First-principles data

We ran LAK on r2SCAN geometries on a Ga atom (bonded to 4 O; 3.42 Å from the defect) (the lower in coupling of 2 such) at interstitial H (charge +1; as a hydroxyl; nearest metals Ga at 2.3 Å, Zn at 2.6 Å, Zn at 2.7 Å, Ga at 2.9 Å and In at 3.1 Å) in amorphous InGaZnO4 of low density (5.53 g/cm³) (remark: such values missed their lab check; a learned potential made the glass) and found that its nuclear quadrupole coupling constant C_Q of ⁷¹Ga is -12.8 MHz.
We ran DFT (r2SCAN) on a Ga atom (with a share of the trapped electrons; neighbours O at 1.90, 1.92 and 1.94 Å; nearest metal Ga at 2.42 Å; 1.83 Å from the defect) at an O vacancy (charge 0; the missing O was bonded to 4 Ga; nearest metals Ga at 1.8 Å, Ga at 2.1 Å, Ga at 2.3 Å, Ga at 2.3 Å and Ga at 3.2 Å) in amorphous In-Ga oxide (In:Ga = 1:2) (remark: such values missed their lab check; a learned potential made the glass) and found that its nuclear quadrupole coupling constant C_Q of ⁷¹Ga is -26.8 MHz and its EFG asymmetry parameter η is 0.25.
We ran r2SCAN with semicore states on a Ga atom (bonded to 4 O at 1.85 to 1.88 Å) (the lower in coupling of 2 such) in amorphous phase of In-Ga-Zn-O with 1:3:2 cation stoichiometry (quenched, defect-free, sample ID 7) (remark: such values missed their lab check; a learned potential made the glass) and found that its nuclear quadrupole coupling constant C_Q of ⁷¹Ga is -16.2 MHz.
We ran LAK on r2SCAN geometries on a Ga atom (bonded to 4 O; to 5 O without the defect; 2.37 Å from the defect) at an O vacancy holding one H (charge -1; as H on metal; the missing O was bonded to 1 In, 2 Ga and 1 Zn; nearest metals Zn at 1.8 Å, In at 2.2 Å, Ga at 2.4 Å, Ga at 3.1 Å and Zn at 3.4 Å) in amorphous In-Ga-Zn oxide (In:Ga:Zn = 1:2:1) (remark: such values missed their lab check; a learned potential made the glass; it may ionize in a larger cell; metals trap two of the electrons, and in HSE06 such forms are almost never as stable as charge +1) and found that its nuclear quadrupole coupling constant C_Q of ⁷¹Ga is 22.7 MHz.
We ran LAK on r2SCAN geometries on a Ga atom (with a share of the trapped electrons; neighbours O at 1.86, 1.93 and 2.11 Å; H at 2.04 Å; nearest metal Ga at 2.44 Å; 1.5 Å from the defect) at an O vacancy holding one H (charge -1; as H on metal; the missing O was bonded to 3 Ga; nearest metals Ga at 1.5 Å, Ga at 1.7 Å, Ga at 2.2 Å, Ga at 2.9 Å and Ga at 3.4 Å) in glassy Ga₂O₃ (remark: such values missed their lab check; a learned potential made the glass; metals trap two of the electrons, and in HSE06 such forms are almost never as stable as charge +1; includes a lasting rearrangement of the glass) and found that its nuclear quadrupole coupling constant C_Q of ⁷¹Ga is -40.5 MHz and its EFG asymmetry parameter η is 0.56.
When a Ga atom (bonded to 4 O; 3.09 Å from the defect) at an O vacancy (charge +2; the missing O was bonded to 2 Ga and 1 Zn; nearest metals Ga at 2.0 Å, Zn at 2.4 Å, Ga at 2.9 Å, Ga at 3.0 Å and Ga at 3.1 Å) in a-GaZnO (Ga:Zn = 5:1) is calculated with LAK on r2SCAN geometries (remark: such values missed their lab check; a learned potential made the glass; includes a lasting rearrangement of the glass), the nuclear quadrupole coupling constant C_Q of ⁷¹Ga is 18.6 MHz.
When a Ga atom (bonded to 5 O at 1.88 to 1.94 Å) in amorphous In-Ga oxide (In:Ga = 1:1) (defect-free, quenched sample 3) is calculated with HSE06 on r2SCAN geometries (remark: such values missed their lab check; a learned potential made the glass), the nuclear quadrupole coupling constant C_Q of ⁷¹Ga is 9.4 MHz.
When a Ga atom (bonded to 4 O at 1.80 to 1.89 Å) (the lower in coupling of 2 such) in amorphous phase of In-Ga-Zn-O with 1:3:6 cation stoichiometry (quenched, defect-free, sample ID 2) is calculated with LAK on r2SCAN geometries (remark: such values missed their lab check; a learned potential made the glass), the nuclear quadrupole coupling constant C_Q of ⁷¹Ga is -9.8 MHz.
When a Ga atom (bonded to 5 O at 1.85 to 2.07 Å) in amorphous phase of In-Ga-Zn-O with 3:2:1 cation stoichiometry (quenched, defect-free, sample ID 2) is calculated with HSE06 on r2SCAN geometries (remark: such values missed their lab check; a learned potential made the glass), the nuclear quadrupole coupling constant C_Q of ⁷¹Ga is 11.7 MHz.
When a Ga atom (bonded to 4 O; 2.45 Å from the defect) at interstitial H (charge -1; as a hydroxyl; nearest metals Ga at 2.4 Å, Ga at 2.5 Å, In at 2.6 Å, Zn at 3.0 Å and In at 3.1 Å) in amorphous In-Ga-Zn oxide (In:Ga:Zn = 5:1:3) is calculated with DFT (r2SCAN) (remark: such values missed their lab check; a learned potential made the glass; it may ionize in a larger cell; metals trap two of the electrons, and in HSE06 such forms are almost never as stable as charge +1; includes a lasting rearrangement of the glass; the sign means little, as η is near 1), the nuclear quadrupole coupling constant C_Q of ⁷¹Ga is -16.3 MHz and the EFG asymmetry parameter η is 0.99.
When a Ga atom (bonded to 4 O at 1.82 to 1.88 Å) (the lower in coupling of 2 such) in amorphous In-Ga-Zn oxide (In:Ga:Zn = 2:3:1) (defect-free, quenched sample 1) is calculated with LAK on r2SCAN geometries (remark: such values missed their lab check; a learned potential made the glass), the nuclear quadrupole coupling constant C_Q of ⁷¹Ga is -10.8 MHz.
When a Ga atom (bonded to 4 O at 1.80 to 1.94 Å) in a-InGaO (In:Ga = 1:5) (quenched, defect-free, sample ID 2) is calculated with HSE06 on r2SCAN geometries (remark: such values missed their lab check; a learned potential made the glass), the nuclear quadrupole coupling constant C_Q of ⁷¹Ga is -23.5 MHz.
When a Ga atom (bonded to 5 O; 2.47 Å from the defect) at interstitial H (charge +1; as a hydroxyl; nearest metals Ga at 2.4 Å, In at 2.5 Å, Ga at 2.5 Å, Zn at 2.6 Å and Ga at 2.9 Å) in amorphous phase of In-Ga-Zn-O with 2:2:1 cation stoichiometry is calculated with HSE06 on r2SCAN geometries (remark: such values missed their lab check; a learned potential made the glass), the nuclear quadrupole coupling constant C_Q of ⁷¹Ga is 17.6 MHz.
We ran HSE06 on r2SCAN geometries on a Ga atom (bonded to 4 O; 3.28 Å from the defect) at interstitial H (charge -1; as a hydroxyl; nearest metals In at 2.4 Å, In at 2.6 Å, Zn at 2.6 Å, In at 2.6 Å and In at 3.3 Å) in amorphous phase of In-Ga-Zn-O with 2:1:1 cation stoichiometry (remark: such values missed their lab check; a learned potential made the glass; it may ionize in a larger cell; metals trap two of the electrons, and in HSE06 such forms are almost never as stable as charge +1) and found that its nuclear quadrupole coupling constant C_Q of ⁷¹Ga is 12.8 MHz.
When a Ga atom (with a share of the trapped electrons; neighbours O at 1.87, 1.88 and 1.89 Å; nearest metal Ga at 2.55 Å; 1.83 Å from the defect) at an O vacancy (charge 0; the missing O was bonded to 2 Ga and 1 Zn; nearest metals Ga at 1.5 Å, Ga at 1.8 Å, Ga at 3.2 Å, Zn at 3.3 Å and Zn at 3.4 Å) in amorphous phase of In-Ga-Zn-O with 1:1:2 cation stoichiometry is calculated with LAK on r2SCAN geometries (remark: such values missed their lab check; a learned potential made the glass; includes a lasting rearrangement of the glass), the nuclear quadrupole coupling constant C_Q of ⁷¹Ga is 12.8 MHz and the EFG asymmetry parameter η is 0.43.
We ran LAK on r2SCAN geometries on a Ga atom (with a share of the trapped electrons; neighbours O at 1.84, 1.85, 1.86 and 1.89 Å; nearest metal Ga at 2.96 Å; 2.4 Å from the defect) at an O vacancy (charge 0; the missing O was bonded to 1 In, 1 Ga and 1 Zn; nearest metals Zn at 1.7 Å, In at 1.8 Å, Ga at 2.4 Å, Zn at 2.9 Å and In at 3.2 Å) in amorphous phase of In-Ga-Zn-O with 2:1:2 cation stoichiometry (remark: such values missed their lab check; a learned potential made the glass) and found that its nuclear quadrupole coupling constant C_Q of ⁷¹Ga is 34.6 MHz and its EFG asymmetry parameter η is 0.33.
We ran r2SCAN with semicore states on a Ga atom (bonded to 5 O at 1.83 to 2.09 Å) in a-InGaO (In:Ga = 2:1) (quenched, defect-free, sample ID 1) (remark: such values missed their lab check; a learned potential made the glass) and found that its nuclear quadrupole coupling constant C_Q of ⁷¹Ga is -27.3 MHz.
When a Ga atom (bonded to 4 O; to 5 O without the defect; 3.87 Å from the defect) at an O vacancy holding one H (charge -1; as H on metal; the missing O was bonded to 2 Ga and 1 Zn; nearest metals Ga at 1.6 Å, Ga at 1.7 Å, Zn at 2.1 Å, Zn at 2.6 Å and Zn at 3.5 Å) in a-GaZnO (Ga:Zn = 1:2) is calculated with LAK on r2SCAN geometries (remark: such values missed their lab check; a learned potential made the glass; metals trap two of the electrons, and in HSE06 such forms are almost never as stable as charge +1), the nuclear quadrupole coupling constant C_Q of ⁷¹Ga is 27.4 MHz.
When a Ga atom (bonded to 4 O; 3.19 Å from the defect) at an O vacancy (charge 0; the missing O was bonded to 1 In and 2 Ga; nearest metals Ga at 1.6 Å, Ga at 1.9 Å, In at 2.0 Å, Ga at 3.2 Å and In at 3.2 Å) in a-InGaO (In:Ga = 3:1) is calculated with DFT (r2SCAN) (remark: such values missed their lab check; a learned potential made the glass), the nuclear quadrupole coupling constant C_Q of ⁷¹Ga is 17.4 MHz and the EFG asymmetry parameter η is 0.44.
We ran DFT (r2SCAN) on a Ga atom (bonded to 4 O; 2.43 Å from the defect) at interstitial H (charge -1; as a hydroxyl; nearest metals Ga at 2.4 Å, Zn at 2.5 Å, Ga at 2.8 Å, Ga at 2.9 Å and In at 3.0 Å) in amorphous phase of In-Ga-Zn-O with 4:2:3 cation stoichiometry (remark: such values missed their lab check; a learned potential made the glass; it may ionize in a larger cell; metals trap two of the electrons, and in HSE06 such forms are almost never as stable as charge +1; includes a lasting rearrangement of the glass) and found that its nuclear quadrupole coupling constant C_Q of ⁷¹Ga is 8.6 MHz and its EFG asymmetry parameter η is 0.50.
When a Ga atom (bonded to 4 O; 3.53 Å from the defect) at an O vacancy holding one H (charge +1; as H on metal; the missing O was bonded to 1 In and 2 Ga; nearest metals Ga at 1.9 Å, In at 2.5 Å, Ga at 2.9 Å, Ga at 2.9 Å and Ga at 3.3 Å) in amorphous phase of In-Ga-Zn-O with 1:4:1 cation stoichiometry is calculated with DFT (r2SCAN) (remark: such values missed their lab check; a learned potential made the glass), the nuclear quadrupole coupling constant C_Q of ⁷¹Ga is 21.2 MHz and the EFG asymmetry parameter η is 0.15.
When a Ga atom (bonded to 4 O at 1.83 to 1.92 Å) (the lower in coupling of 2 such) in a-GaZnO (Ga:Zn = 2:1) (quenched, defect-free, sample ID 1) is calculated with r2SCAN with semicore states (remark: such values missed their lab check; a learned potential made the glass), the nuclear quadrupole coupling constant C_Q of ⁷¹Ga is 15.5 MHz.
When a Ga atom (bonded to 4 O; 2.41 Å from the defect) at interstitial H (charge -1; as H on metal; nearest metals Zn at 1.7 Å, Zn at 1.9 Å, Ga at 2.4 Å, Ga at 3.2 Å and Zn at 3.3 Å) in a-GaZnO (Ga:Zn = 1:1) is calculated with LAK on r2SCAN geometries (remark: such values missed their lab check; a learned potential made the glass; usually not the lowest form at this charge), the nuclear quadrupole coupling constant C_Q of ⁷¹Ga is -16.4 MHz.
When a Ga atom (bonded to 4 O; 3.29 Å from the defect) at interstitial H (charge -1; as H on metal; nearest metals In at 1.8 Å, In at 1.9 Å, Zn at 3.1 Å, In at 3.3 Å and Ga at 3.3 Å) in amorphous phase of In-Ga-Zn-O with 4:1:1 cation stoichiometry is calculated with HSE06 on r2SCAN geometries (remark: such values missed their lab check; a learned potential made the glass; usually not the lowest form at this charge), the nuclear quadrupole coupling constant C_Q of ⁷¹Ga is -11.5 MHz.